Computed values

r²SCAN run on Ni2PdCu3P6 in R-3, no. 148 finished: DOS within ~0.4 eV of E_F = 0.343 states/eV per atom, highest Gamma-point phonon wavenumber of the calculated cell = 342.9 1/cm, enthalpy of mixing ΔH_mix from the P-3m1 end members NiCuP2 and PdCuP2 = 12.98 meV atom⁻¹
GGA-PBEsol run on MgNiO2 in P4/mmm finished: DOS within ~0.4 eV of E_F = 0.437 states/eV per atom, electron spin polarization in an energy window around E_F = -7.98 %, largest single-site spin moment (m_max) = 0.266 Bohr magnetons
r2SCAN+SOC run on Co2PdAl3 in P-3m1, no. 164 finished: DOS within ~0.4 eV of E_F = 0.291 states/eV per atom, largest single-site spin moment (m_max) = 0.964 Bohr magnetons, maximum magnitude of the site-projected orbital moment = 0.029 Bohr magnetons
HSE run on Ti6Al3CN2 in C2/m, no. 12 finished: DOS within ~0.4 eV of E_F = 0.348 states/eV per atom, VRH shear modulus G = 114.2 GPa, VRH Young's modulus = 277.2 GPa, Poisson's ratio from the Hill-averaged bulk and shear moduli = 0.214, longitudinal sound velocity v_l (polycrystalline) = 8.568 km s⁻¹, transverse wave speed c_T in a polycrystalline solid = 5.171 km s⁻¹
GGA-PBEsol run on AgPd in P4/mmm, no. 123, 3/3 superlattice finished: DOS within ~0.4 eV of E_F = 0.903 states/eV per atom, Drude plasma energy ħω_p averaged over directions = 5.386 eV, intraband plasma energy for polarisation parallel to the basal plane = 5.739 eV, Drude plasma energy ħω_p along the c axis = 4.599 eV, orientation-averaged ρλ product = 9.240 10⁻¹⁶ Ω m², resistivity–mean free path product in the basal plane = 7.737 10⁻¹⁶ Ω m²
GGA-PBEsol run on Ca2ZnRu2 in C2/m, no. 12 finished: DOS within ~0.4 eV of E_F = 0.476 states/eV per atom, highest Gamma-point phonon wavenumber of the calculated cell = 280.7 1/cm
r²SCAN run on Ta2ZrN3 in Ima2, no. 46, using the Ta2NbN3 cell parameters finished: DOS within ~0.4 eV of E_F = 0.235 states/eV per atom
optB88-vdW run on Nb9Fe2Ru in C2/m, no. 12, (001) in-plane biaxial strain of -1% finished: DOS within ~0.4 eV of E_F = 0.832 states/eV per atom
optB88-vdW run on Y2SbTe in C2/m, no. 12 finished: DOS within ~0.4 eV of E_F = 0.433 states/eV per atom
GGA-PBEsol run on La4Ru4Si3Ge in I4mm, no. 107 finished: DOS within ~0.4 eV of E_F = 0.694 states/eV per atom
GGA-PBEsol run on Hf2Nb2NiPd in P4mm, no. 99 finished: DOS within ~0.4 eV of E_F = 0.804 states/eV per atom, enthalpy of mixing ΔH_mix from the P4/nmm end members HfNbPd and HfNbNi = 7.155 meV atom⁻¹
LDA run on 1T-tantalum(IV) selenide in P-3m1, no. 164 finished: DOS within ~0.4 eV of E_F = 0.508 states/eV per atom
r²SCAN run on Nb11Os in Immm, no. 71, pressurized to 3 GPa finished: DOS within ~0.4 eV of E_F = 1.056 states/eV per atom
optB88-vdW run on OsHI6 in C2/m, at 2 GPa finished: DOS within ~0.4 eV of E_F = 0.942 states/eV per atom
GGA-PBEsol run on In3Al3N2Sb4 in P3m1 finished: DOS within ~0.4 eV of E_F = 0.273 states/eV per atom
optB86b-vdW run on Mg3Pb4S7 in R-3m, +1.5% uniaxial strain along [0001] finished: DOS within ~0.4 eV of E_F = 0.046 states/eV per atom